Compound	Symmetry	Theory	Shear modulus [GPa]	Tensile modulus [GPa]	ν	Calculated density [g/cc]	Bulk modulus B [GPa]	Universal anisotropy	experimental value
BaCu2Sb2Se6	P-1, no. 2	r2SCAN+rVV10	10.9	26.8	0.23	4.93	13.3	3.7	-
BC3ClCsF9	P2_13, no. 198	r2SCAN meta-GGA	4.9	12.4	0.28	2.81	9.4	0.27	-
CuO9P3	Cc, no. 9	r2SCAN meta-GGA	51.8	125	0.20	3.26	67.6	0.30	-
K3SnTe3	P2_1/c, no. 14	r2SCAN+rVV10	9.0	22.7	0.26	3.71	15.6	0.20	K3SnTe3 (monoclinic): density = 3.66 g/cm³ (X-ray density)
CaBi2Se4	R-3m	r2SCAN+rVV10	22.3	55.6	0.25	6.49	34.2	1.2	-
CaIrO4	P2_1, no. 4	r2SCAN meta-GGA	59.3	152	0.28	6.71	114	2.0	-
Nb2FePtSn2	I-42d	r2SCAN meta-GGA	72.5	190	0.31	9.87	171	0.05	-
CoFeN2	R3m	r2SCAN meta-GGA	49.8	133	0.34	5.79	135	0.91	-